DFT results

Formula  System  Method  Remark  Harmonic frequency [cm^-1]  ν̃_harm with H replaced by ²H [cm^-1]
hydroxylated (101) face of α-cristobalite SiO<sub>2</sub> with 4.9 OH nm⁻² present as single silanols  band of the antisymmetric Si-O stretch of O bonded to two Si (one mode per cell) at the reacting site before the step O-SiMe3* + Si2Cl6 → O-Si(SiCl3)Cl2* + SiMe3Cl (earlier: SiMe3(NMe2) binds at O-H and loses NMe2 as HNMe2; SiCl3 = trichlorosilyl), 1.6 nm² supercell  r2SCAN+rVV10  such values missed their lab check in r2SCAN+rVV10  1085  1085